First-principles data

Formula	Case	Functional	Remark	Result
amorphous indium gallium zinc oxide with an atomic ratio of In:Ga:Zn = 1:1:4	O atom (bonded to 1 In, 2 Ga and 1 Zn at 1.91 to 2.28 Å), non-defective cell, melt-quench realization 6	LAK on r²SCAN geometries	such values missed their lab check; a learned potential made the glass	¹⁷O NMR quadrupolar coupling parameter C_Q 2.28 MHz
amorphous oxide of In and Ga in the atomic ratio 1:2	O atom (bonded to 1 In and 3 Ga at 1.88 to 2.39 Å), non-defective cell, melt-quench realization 3	LAK on r²SCAN geometries	such values missed their lab check; a learned potential made the glass	¹⁷O NMR quadrupolar coupling parameter C_Q 2.48 MHz
amorphous indium gallium zinc oxide with an atomic ratio of In:Ga:Zn = 2:1:3	O atom (bonded to 2 In and 1 Ga at 1.84 to 2.31 Å), non-defective cell, melt-quench realization 6	LAK on r²SCAN geometries	such values missed their lab check; a learned potential made the glass; the sign means little, as η is near 1	¹⁷O NMR quadrupolar coupling parameter C_Q -4.67 MHz
amorphous oxide of In and Ga in the atomic ratio 1:5	O atom (bonded to 2 Ga at 1.77 to 1.79 Å), non-defective cell, melt-quench realization 6	r²SCAN with semicore states	such values missed their lab check; a learned potential made the glass	¹⁷O NMR quadrupolar coupling parameter C_Q -4.52 MHz
amorphous In-Ga oxide (In:Ga = 2:1)	O atom (bonded to 3 In and 1 Ga at 1.91 to 2.43 Å), defect-free, quenched sample 8	r²SCAN with semicore states	such values missed their lab check; a learned potential made the glass	¹⁷O NMR quadrupolar coupling parameter C_Q 3.94 MHz
amorphous indium gallium zinc oxide with an atomic ratio of In:Ga:Zn = 1:4:1	O atom (bonded to 2 Ga and 1 Zn; 3.82 Å from the defect) at an O vacancy (charge +2; the missing O was bonded to 1 In, 1 Ga and 1 Zn; nearest metals Ga at 2.4 Å, Zn at 2.6 Å, In at 2.6 Å, Ga at 2.8 Å and Ga at 2.9 Å)	DFT (r2SCAN)	such values missed their lab check; a learned potential made the glass	¹⁷O NMR quadrupolar coupling parameter C_Q 5.63 MHz; asymmetry parameter of the nuclear quadrupole interaction 0.50
amorphous oxide of Ga and Zn in the atomic ratio 2:1	O atom (bonded to 2 Ga and 1 Zn; 3.59 Å from the defect) at an O vacancy (charge +2; the missing O was bonded to 2 Ga and 2 Zn; nearest metals Ga at 2.1 Å, Zn at 2.2 Å, Ga at 2.4 Å, Ga at 3.5 Å and Zn at 3.5 Å)	DFT (r2SCAN)	such values missed their lab check; a learned potential made the glass; includes a lasting rearrangement of the glass	¹⁷O NMR quadrupolar coupling parameter C_Q 5.26 MHz; asymmetry parameter of the nuclear quadrupole interaction 0.10
amorphous In-Ga-Zn oxide (In:Ga:Zn = 3:2:1)	O atom (bonded to 1 In, 2 Ga and 1 Zn at 1.89 to 2.13 Å), defect-free, quenched sample 8	LAK on r²SCAN geometries	such values missed their lab check; a learned potential made the glass	¹⁷O NMR quadrupolar coupling parameter C_Q -2.58 MHz
amorphous indium gallium zinc oxide with an atomic ratio of In:Ga:Zn = 3:1:1	O atom (bonded to 3 In and 1 Zn; 3.99 Å from the defect) at an O vacancy holding one H (charge +1; as H on metal; the missing O was bonded to 4 In; nearest metals In at 2.1 Å, In at 2.3 Å, In at 2.3 Å, In at 2.5 Å and In at 3.1 Å)	DFT (r2SCAN)	such values missed their lab check; a learned potential made the glass	¹⁷O NMR quadrupolar coupling parameter C_Q 2.29 MHz; asymmetry parameter of the nuclear quadrupole interaction 0.59
amorphous oxide of In and Zn in the atomic ratio 1:3	O atom (bonded to 3 In; to 3 In and 1 Zn without the defect; 3.95 Å from the defect) at interstitial H (charge -1; as a hydroxyl; nearest metals Zn at 2.5 Å, Zn at 2.6 Å, Zn at 2.7 Å, Zn at 2.7 Å and Zn at 2.8 Å)	DFT (r2SCAN)	such values missed their lab check; a learned potential made the glass; it may ionize in a larger cell; metals trap two of the electrons, and in HSE06 such forms are almost never as stable as charge +1; includes a lasting rearrangement of the glass	¹⁷O NMR quadrupolar coupling parameter C_Q 4.62 MHz; asymmetry parameter of the nuclear quadrupole interaction 0.54
amorphous indium gallium zinc oxide with an atomic ratio of In:Ga:Zn = 1:2:1	O atom (bonded to 1 Ga and 2 Zn at 1.82 to 1.93 Å) (the higher in coupling of 2 such), non-defective cell, melt-quench realization 6	LAK on r²SCAN geometries	such values missed their lab check; a learned potential made the glass	¹⁷O NMR quadrupolar coupling parameter C_Q 5.35 MHz
amorphous Ga-Zn oxide (Ga:Zn = 5:1)	O atom (bonded to 2 Ga and 1 Zn; 3.22 Å from the defect) at an O vacancy with one H 3.9 Å away (charge +1; as H on metal; the missing O was bonded to 3 Ga; the metals nearest to the vacant site are Ga at 1.8 Å, Ga at 2.1 Å, Ga at 2.4 Å, Ga at 2.9 Å and Ga at 3.2 Å)	HSE06 on r²SCAN geometries	such values missed their lab check; a learned potential made the glass	¹⁷O NMR quadrupolar coupling parameter C_Q 2.92 MHz
amorphous In-Ga-Zn oxide (In:Ga:Zn = 2:3:1)	O atom (neighbours Ga at 1.83 Å (which has 4 O), Ga at 1.85 Å (4 O), In at 2.27 Å (6 O); H at 2.21 Å; 2.22 Å from the defect) at interstitial H (charge -1; as H on metal; nearest metals Ga at 1.5 Å, Ga at 2.5 Å, Ga at 2.7 Å, In at 2.9 Å and In at 3.2 Å)	HSE06 on r²SCAN geometries	such values missed their lab check; a learned potential made the glass; usually not the lowest form at this charge	¹⁷O NMR quadrupolar coupling parameter C_Q 7.47 MHz; asymmetry parameter of the nuclear quadrupole interaction 0.50
amorphous oxide of Ga and Zn in the atomic ratio 1:1	O atom (bonded to 2 Ga and 1 Zn at 1.81 to 1.95 Å), non-defective cell, melt-quench realization 8	LAK on r²SCAN geometries	such values missed their lab check; a learned potential made the glass	¹⁷O NMR quadrupolar coupling parameter C_Q 5.31 MHz
amorphous oxide of In and Zn in the atomic ratio 1:2	O atom (bonded to 4 Zn; 3.71 Å from the defect) at an O vacancy holding two H (charge +2; as one H on metal and a hydroxyl; the missing O was bonded to 2 In and 1 Zn; nearest metals Zn at 1.9 Å, In at 2.0 Å, In at 2.0 Å, In at 3.2 Å and Zn at 3.9 Å)	LAK on r²SCAN geometries	such values missed their lab check; a learned potential made the glass	¹⁷O NMR quadrupolar coupling parameter C_Q 2.04 MHz
amorphous indium gallium zinc oxide with an atomic ratio of In:Ga:Zn = 2:1:2	O atom (bonded to 3 In; 3.33 Å from the defect) at an O vacancy (charge 0; the missing O was bonded to 2 In and 2 Ga; nearest metals In at 1.9 Å, Ga at 2.1 Å, Ga at 2.2 Å, In at 2.4 Å and Zn at 2.9 Å)	HSE06 on r²SCAN geometries	such values missed their lab check; a learned potential made the glass; it may ionize in a larger cell	¹⁷O NMR quadrupolar coupling parameter C_Q 5.36 MHz
amorphous indium gallium zinc oxide with an atomic ratio of In:Ga:Zn = 5:1:6	O atom (bonded to 4 In; 3.44 Å from the defect) at an O vacancy with one H 2.5 Å away (charge -1; as H on metal; the missing O was bonded to 3 In; the metals nearest to the vacant site are In at 1.9 Å, In at 2.2 Å, In at 2.4 Å, In at 2.5 Å and Ga at 3.6 Å)	LAK on r²SCAN geometries	such values missed their lab check; a learned potential made the glass; it may ionize in a larger cell; metals trap two of the electrons, and in HSE06 such forms are almost never as stable as charge +1; includes a lasting rearrangement of the glass	¹⁷O NMR quadrupolar coupling parameter C_Q 2.13 MHz
amorphous In-Ga-Zn oxide (In:Ga:Zn = 4:1:1)	O atom (neighbours Zn at 2.02 Å (which has 4 O), In at 2.08 Å (5 O), In at 2.09 Å (6 O); 2.38 Å from the defect) at interstitial H (charge -1; as H on metal; nearest metals In at 1.8 Å, Zn at 2.0 Å, In at 2.6 Å, Ga at 3.0 Å and Ga at 3.2 Å)	HSE06 on r²SCAN geometries	such values missed their lab check; a learned potential made the glass; usually not the lowest form at this charge	¹⁷O NMR quadrupolar coupling parameter C_Q 5.38 MHz; asymmetry parameter of the nuclear quadrupole interaction 0.25
amorphous In-Zn oxide (In:Zn = 5:1)	O atom (bonded to 4 In at 2.10 to 2.26 Å), defect-free, quenched sample 7	LAK on r²SCAN geometries	such values missed their lab check; a learned potential made the glass	¹⁷O NMR quadrupolar coupling parameter C_Q 2.48 MHz
amorphous oxide of In and Ga in the atomic ratio 1:1	O atom (bonded to 2 In and 1 Ga at 1.81 to 2.23 Å), non-defective cell, melt-quench realization 8	LAK on r²SCAN geometries	such values missed their lab check; a learned potential made the glass	¹⁷O NMR quadrupolar coupling parameter C_Q 3.79 MHz
amorphous oxide of In and Zn in the atomic ratio 2:1	O atom (bonded to 3 In and 1 Zn; 2.71 Å from the defect) at an O vacancy (charge +2; the missing O was bonded to 2 In and 2 Zn; nearest metals Zn at 2.1 Å, In at 2.4 Å, Zn at 2.5 Å, In at 2.7 Å and In at 3.2 Å)	LAK on r²SCAN geometries	such values missed their lab check; a learned potential made the glass; the sign means little, as η is near 1	¹⁷O NMR quadrupolar coupling parameter C_Q 2.48 MHz
amorphous indium gallium zinc oxide with an atomic ratio of In:Ga:Zn = 3:1:2	O atom (bonded to 3 In and 1 Ga; 3.85 Å from the defect) at an O vacancy holding one H (charge -1; as H on metal; the missing O was bonded to 1 In and 2 Zn; nearest metals Zn at 1.8 Å, Zn at 2.0 Å, In at 2.1 Å, In at 3.3 Å and Ga at 3.4 Å)	HSE06 on r²SCAN geometries	such values missed their lab check; a learned potential made the glass; it may ionize in a larger cell; metals trap two of the electrons, and in HSE06 such forms are almost never as stable as charge +1	¹⁷O NMR quadrupolar coupling parameter C_Q -2.46 MHz
amorphous In2O3	O atom (bonded to 4 In; 3.35 Å from the defect) at an O vacancy holding two H (charge 0; as two H on metals; the missing O was bonded to 4 In; nearest metals In at 2.1 Å, In at 2.2 Å, In at 2.4 Å, In at 2.9 Å and In at 3.9 Å)	DFT (r2SCAN)	such values missed their lab check; a learned potential made the glass; the sign means little, as η is near 1	¹⁷O NMR quadrupolar coupling parameter C_Q 2.25 MHz; asymmetry parameter of the nuclear quadrupole interaction 0.96
amorphous In-Ga-Zn oxide (In:Ga:Zn = 10:1:1)	O atom (bonded to 4 In; 3.06 Å from the defect) at an O vacancy (charge 0; the missing O was bonded to 3 In and 1 Ga; nearest metals Ga at 1.7 Å, In at 1.9 Å, In at 2.4 Å, In at 2.9 Å and In at 3.5 Å)	DFT (r2SCAN)	such values missed their lab check; a learned potential made the glass	¹⁷O NMR quadrupolar coupling parameter C_Q 2.01 MHz; asymmetry parameter of the nuclear quadrupole interaction 0.14